AcAgCaTe3 (P21/m, monoclinic), missing Ca atom / HSE06 / transition level above valence band (-1/-2) 0.43 eV / transition level below conduction band (-1/-2) 1.05 eV
CuLaSTe (P21/c, monoclinic), Mg atom occupying a Cu lattice site / HSE06 / transition level above valence band (+1/0) 1.05 eV / transition level below conduction band (+1/0) 0.01 eV
Ca6K2O15Si4 (P2/c, monoclinic), missing Si atom, Wyckoff position 4g (0.22, 0.21, 0.24) / r2SCAN with HSE06 band edges / transition level above valence band (+1/0) 1.78 eV / transition level below conduction band (+1/0) 4.88 eV / transition level above valence band (0/-1) 2.86 eV / transition level below conduction band (0/-1) 3.80 eV / transition level above valence band (-1/-2) 2.87 eV / transition level below conduction band (-1/-2) 3.79 eV
hexagonal-diamond germanium, interstitial Li / r2SCAN with HSE06 band edges / transition level above valence band (+1/0) 0.38 eV / transition level below conduction band (+1/0) 0.01 eV; vs experiment: Ge (Fd-3m): defect level below the conduction band = 0.0093 eV (for Li, donor, interstitial, dilute limit)